Simulation summary

crystal & functional & remark & result & experiment \\
\hline
lithium iodide (100) [Fm-3m]/zirconia(111) [Fm-3m] stack & r2SCAN+rVV10 with HSE06 band edges & - & valence-band edge of the film above that of the substrate 2.43 eV; conduction-band edge of the film above that of the substrate 2.40 eV & - \\
molybdenum contact to cadmium telluride (110) & r2SCAN with HSE06 band edges & this method failed a lab check: a barrier's change between two contacts on one III–V crystal; this method failed a lab check: a barrier's change between two nitrides or other such compounds on Si or Ge & n-type SBH -0.01 eV; p-type SBH 1.25 eV & Mo on CdTe: Schottky barrier for holes 0.51 eV (film, back contact of CdTe solar cell, highest value found, J-V-T) \\
F-43m DyNiSb(110) on Immm Sr2PdO3(001) & r2SCAN+rVV10 & - & ideal work of separation 1.00 J/m2; closest atomic contact across the interface 2.01 angstrom; dipole-induced potential shift at the interface 1.54 eV & - \\
scandium monosilicide contact to silicon(111), with interfacial Se & DFT (r2SCAN) & - & interface energy per unit area 0.60 J/m2 & - \\
titanium aluminide (101) [P4/mmm] on top of dicobalt silicide (001) [Pnma] & r2SCAN+rVV10 & - & ideal work of separation 4.22 J/m2; closest atomic contact across the interface 2.33 angstrom; contact potential difference -0.36 eV & - \\
P21/c ZrO2(110) on graphene & r2SCAN+rVV10 & this method missed its lab check & static dielectric constant ε_⊥ of the film perpendicular to its plane 20.8 & - \\
barium metasilicate (001) [P2_12_12_1] on top of AlInP2(001) [P-4m2] [zincblende (100)] & r2SCAN+rVV10 & - & ideal work of separation 0.86 J/m2; closest atomic contact across the interface 2.15 angstrom; dipole-induced potential shift at the interface -1.87 eV & - \\
AlGaAs2(100) [P-4m2] [zincblende (110)]/Ga2AsP(100) [P-4m2] [zincblende (110)] stack & r2SCAN+rVV10 & not checked against measurements & valence-band edge of the film above that of the substrate -0.03 eV; conduction-band edge of the film above that of the substrate -0.04 eV & - \\